DFT results

PBE gives orthorhombic SrSnO<sub>3</sub> (Imma) (under 7.5 GPa) an enthalpy relative to the Pm-3m phase of -47.79 meV atom⁻¹.